Calculated properties

PBEsol predicts that InNbO$_4$ in P2/c, monoclinic (+1% (001) biaxial strain) has a computed band gap of 3.16 eV.
r2SCAN+D3(BJ) predicts that O$_3$S in P2$_1$/c, monoclinic has a computed band gap of 6.14 eV.
HISS predicts that MnPd2Al4 in R-3m has a computed band gap of 0.00 eV.
r2SCAN gives TaNb2Ni2Al7 in Cm (-3% uniaxial strain along [010]) a computed band gap of 0.00 eV.
HSE06 predicts that SnV2O6 in C2/c has a computed band gap of 0.87 eV.
HSE06+D3 gives ordered Ga$_{0.875}$Al$_{0.125}$Se$_{0.625}$S$_{0.375}$ in P3m1, trigonal (at 1 GPa) a computed band gap of 1.91 eV.
r2SCAN predicts that Al$_9$NiRu$_2$Ti$_4$ in P4mm, tetragonal (ε = +3% along [001], all other strain components zero) has a computed band gap of 0.00 eV.
HSE06+D3(BJ) gives HHgO in C2/m, monoclinic a computed band gap of 0.75 eV.